Computed values

HfAsP (1 0 0) (P4/nmm, No. 129) (film thickness 14.3 Å) was studied in SevenNet-l3i5 (machine-learned potential), where its surface formation energy equals 1.5 J m-2.
Within SG4, Zr₃InC (1 0 0) (C2/m, No. 12) (film thickness 9.7 Å) (remark: doubtful: it includes the strain energy of another functional's geometry) is found to have a surface formation energy of 1.9 J m-2.
Within PET-OMat-S (machine-learned potential), Yb₅Si₃ (10-11) (P6₃/mcm, No. 193) (film thickness 11.9 Å) is found to have a surface formation energy of 1.3 J m-2.
Within BEEF-vdW, NbPtSi (0 1 0) (Pnma, No. 62) (film thickness 5.7 Å) (remark: doubtful: it includes the strain energy of another functional's geometry) is found to have a surface formation energy of 2.4 J m-2.
Within r2SCAN+rVV10, NbFeGe (0 1 0) (Pnma, No. 62) (film thickness 7.6 Å) is found to have a surface formation energy of 2.0 J m-2.
The (100) surface of Nb2Co2In (P4/mbm) (7.0 Å film) was studied in r²SCAN, where its surface formation energy equals 2.3 J m-2.
Ag₂In₂Sn (1 0 0) (P4/mbm, No. 127) (film thickness 12.3 Å) was studied in r²SCAN (remark: doubtful: it includes the strain energy of another functional's geometry), where its surface formation energy equals 0.4 J m-2.
NiBi₄ (1 0 0) (P4/nbm, No. 125) (film thickness 6.5 Å) was studied in DFT-LDA (remark: doubtful: it includes the strain energy of another functional's geometry), where its surface formation energy equals 0.5 J m-2.
Within DFT-LDA, the (110) surface of Cu2O3 (Fdd2) (11.2 Å film) (remark: doubtful: it includes the strain energy of another functional's geometry) is found to have a surface formation energy of 1.7 J m-2.
NiCu₄ (1 1 0) (I4/m, No. 87) (film thickness 7.9 Å) was studied in DFT-LDA (remark: doubtful: it includes the strain energy of another functional's geometry), where its surface formation energy equals 2.2 J m-2.
Fe₄Pt₅ (1 1 0) (I4/mmm, No. 139) (film thickness 11.4 Å) was studied in r²SCAN, where its surface formation energy equals 2.3 J m-2.
Within DFT-LDA, the (100) surface of Mg2Rh2Al (P4/mbm) (6.3 Å film) (remark: doubtful: it includes the strain energy of another functional's geometry) is found to have a surface formation energy of 2.1 J m-2.